Calculated properties

silica in I-42d, Si-site Li (Li_Si), doped with 6.25% lithium | r2SCANh (remark: doubtful: the k-mesh, or the interpolation on it, may be too coarse) | computed gap between filled and empty levels 0.399 eV
Mg₂BiAsO₆ in Cmcm, O-site P (P_O) (3-fold site), doped with 4.17% phosphorus | DD-r2SCANH | computed gap between filled and empty levels 3.357 eV | net spin moment of the cell 1 μB | largest spin moment on one atom 0.355 μB
zirconium monotelluride, neutral Te monovacancy (V_Te) in a sheet, 36-atom simulation cell | PBEsol | computed gap between filled and empty levels 0.000 eV
ScF3 in R-3c, neutral F interstitial, 32-atom cell | DD-RSH-CAM | computed gap between filled and empty levels 8.485 eV | net spin moment of the cell 1 μB | largest spin moment on one atom 0.512 μB
Ba₃Ti₂MnO₉ in P-3m1, neutral Li in an interstitial position (Liᵢ), 45-atom simulation cell | HSE06 | computed gap between filled and empty levels 2.551 eV | net spin moment of the cell 10 μB | largest spin moment on one atom 3.435 μB
B20 RuGe in P2₁3 | r2SCAN | computed gap between filled and empty levels 0.184 eV
BPSe4 in P222, As substituting for Se (site 1 of 2), 1 in 32 | DD-r2SCANH | computed gap between filled and empty levels 1.459 eV | net spin moment of the cell 1 μB | largest spin moment on one atom 0.177 μB
tetragonal potassium niobate, K-site Eu (Eu_K), substitution level 1/6 | DD-RSH-CAM | computed gap between filled and empty levels 0.000 eV
Ga₅AlAs₃Sb₃ in Cm, neutral F in an interstitial position (Fᵢ), 36-atom simulation cell | LDA | computed gap between filled and empty levels 0.000 eV
W₂Fe₃Al₂ in R3m, Fe-site Zn (Zn_Fe) (site 1 of 3), substitution level 1/12 | WC | computed gap between filled and empty levels 0.000 eV
Li2MoOF5 in Cm, neutral Mo-on-Li antisite, 27-atom cell | CAM-B3LYP | computed gap between filled and empty levels 3.549 eV | net spin moment of the cell 6 μB
monocalcium aluminate in P2₁/m, O-site P (P_O) (site 2 of 4), doped with 3.12% phosphorus | B3PW91 | computed gap between filled and empty levels 2.474 eV | net spin moment of the cell 1 μB | largest spin moment on one atom 0.351 μB
Ba5Sr2Au2 in P-3m1 | HSE06 | computed gap between filled and empty levels 0.000 eV
K₂HfPoO₆ in Fm-3m, Hf-site Zr (Zr_Hf), substitution level 1/4 | DD-r2SCANH | computed gap between filled and empty levels 2.845 eV
Ba₅Ta₄O₁₅ in P-3m1, Ba-site Na (Na_Ba) (site 1 of 3), substitution level 1/5 | HISS | computed gap between filled and empty levels 0.000 eV | largest spin moment on one atom 0.116 μB
ordered In₀.₇₅Al₀.₂₅As in P-4m2, neutral In interstitial (Inᵢ), 32-atom simulation cell | HSE06 | computed gap between filled and empty levels 0.000 eV
CsOsNO₃ in Pnma, O-site F (F_O) (3-fold site), substitution level 1/12 | HSE06 | computed gap between filled and empty levels 2.594 eV | net spin moment of the cell 1 μB | largest spin moment on one atom 0.322 μB
ordered HgS₀.₄Te₀.₆ in I-4m2, S-site I (I_S), substitution level 1/10 | r2SCAN | computed gap between filled and empty levels 0.000 eV
Zn₃Ta₂O₈ in C2/c, Zn-site As (As_Zn) (site 1 of 2), substitution level 1/6 | DD-r2SCANH | computed gap between filled and empty levels 2.464 eV | net spin moment of the cell 1 μB | largest spin moment on one atom 0.409 μB
LiSrCrF6 in P312, neutral F interstitial, 27-atom cell | HSE06 | computed gap between filled and empty levels 2.962 eV | net spin moment of the cell 8 μB | largest spin moment on one atom 2.861 μB
Rb₂CrH₅ in P4/mmm, Cr-site Cd (Cd_Cr), substitution level 1/4 | r2SCAN+rVV10 (remark: not the ground state) | computed gap between filled and empty levels 0.905 eV
RuAgBi2O6 in R3, neutral O vacancy (site 1 of 2), 30-atom cell | TPSSh (remark: doubtful: the moment doesn't fit the electron count, so bands are partly filled on this k-mesh) | computed gap between filled and empty levels 0.000 eV | net spin moment of the cell 4 μB | largest spin moment on one atom 1.071 μB
Rb₂Cu₂TiS₄ in P4₂/mcm, Ti-site Sb (Sb_Ti), substitution level 1/4 | HSE06 | computed gap between filled and empty levels 0.000 eV
BaGaAl in P4/nmm, neutral Ga antisite on the Al site (Ga_Al), 24-atom simulation cell | r2SCAN+SOC | computed gap between filled and empty levels 0.000 eV
ordered Ag₂Se₀.₂₅Te₀.₇₅ in P1 | PBEsol | computed gap between filled and empty levels 0.110 eV
ZrTiSi₂Se₂ in P4mm, neutral Ti monovacancy (V_Ti), 48-atom simulation cell | HSE06 | computed gap between filled and empty levels 0.000 eV
Na₃InSb₂ in P2₁/c, Sb-site Ge (Ge_Sb) (site 3 of 4), substitution level 1/16 | r2SCAN+rVV10 | computed gap between filled and empty levels 0.000 eV
ZnGaBi in F-43m | WC | computed gap between filled and empty levels 0.000 eV
Mg₂PdO₄ in Imma, neutral O monovacancy (V_O) (next to 3 Mg and 1 Pd), 56-atom simulation cell | HSE06 | computed gap between filled and empty levels 1.064 eV
MgCd₃Se₂Te₂ in Cmm2, Te-site Bi (Bi_Te), substitution level 1/8 | DD-r2SCANH | computed gap between filled and empty levels 1.034 eV | net spin moment of the cell 1 μB | largest spin moment on one atom 0.299 μB
spinel nickel germanate, Ni-site Sn (Sn_Ni), doped with 25% tin | PBEsol+SOC (remark: doubtful: the moment doesn't fit the electron count, so bands are partly filled on this k-mesh) | computed gap between filled and empty levels 0.000 eV
ScAl₂B₃N₆ in Cm, N-site O (O_N) (site 3 of 6), doped with 5.56% oxygen | DD-RSH-CAM | computed gap between filled and empty levels 2.070 eV | net spin moment of the cell 1 μB | largest spin moment on one atom 0.117 μB